Calculated properties

HSE06 run on zincblende gallium arsenide in F-43m, vacancy–sulfur defect pair (V_Ga–S_As), charge 0, spin 1, about Cs symmetry, nucleus: As with 4 Ga at 2.45 to 2.47 Å, 4.07 Å from the atom with the most spin, mean of 2 alike (remark: the ground state is unsure; the isotropic part lacks core polarization; in a test radical the isotropic part was over 25% off the all-electron value) finished: principal HFCC A(⁷⁵As), smallest in magnitude = -0.17 MHz, intermediate-magnitude principal value of the ⁷⁵As hyperfine tensor = -0.47 MHz, ⁷⁵As hyperfine principal component Azz (largest in magnitude) = 23.1 MHz